Calculated properties

cubic SrCa (space group Pm-3m, no. 221) by GGA-PBE (remark: doubtful: it includes the strain energy of another functional's geometry) => total-energy difference E − E_Pmma 12.14 meV atom⁻¹
hexagonal AuCd (space group P-6m2, no. 187) by TPSS (remark: doubtful: it includes the strain energy of another functional's geometry) => total-energy difference E − E_Pmma 71.30 meV atom⁻¹
cubic Bi (space group Im-3m, no. 229) by PET-MAD-S 1.6 (machine-learned potential) (remark: doubtful) => total-energy difference E − E_Pmma 164.4 meV atom⁻¹
zinc-blende SiGe by GGA-PBE => total-energy difference E − E_Pmma 12.94 meV atom⁻¹
wurtzite SiC, initialized in the wurtzite phase by LAK (remark: doubtful: it includes the strain energy of another functional's geometry) => total-energy difference E − E_Pmma -918.1 meV atom⁻¹
SiSn (space group P63mc) by DFT-LDA => total-energy difference E − E_Pmma -184.6 meV atom⁻¹